DFT results

Crystal & Space group & System & Method & Remark & Result \\
\hline
In2AgAsSe2 & I-4m2 & neutral missing Ag atom (v_Ag), at the Ag-rich extreme & r2SCAN+rVV10 & - & energy of formation 0.51 eV \\
chalcopyrite MgGeSb2 & - & - & r2SCAN+rVV10 & - & bulk modulus 46 GPa \\
Sn3RbAs3(001) surface & Pnma & - & RPBE & relaxed again to a c axis 9% longer than its try's & ΔE_O (RPBE) 0.27 eV; CO adsorption energy (RPBE) -0.10 eV; O adsorption energy minus CO adsorption energy (RPBE) 0.37 eV \\
In7AgRb2(112) surface & P4mm & - & r2SCAN & - & surface energy 0.45 J m⁻² \\